DFT results

We ran r2SCAN molecular dynamics on one impact of a neutral 25 eV Ar atom on Si(111) fully capped with H on top Si sites, 5.2 nm⁻² of which have been exchanged for Br (incident along the normal, aimed at a point 0.1 Å from the highest Si atom, on a line that passes 0.11 Å from H 1.5 Å above the top and 0.10 Å from Si at the top, slab at 0 K) (remark: one trajectory, not a mean) and found that its maximum Br recoil energy in the slab is 0.20 eV.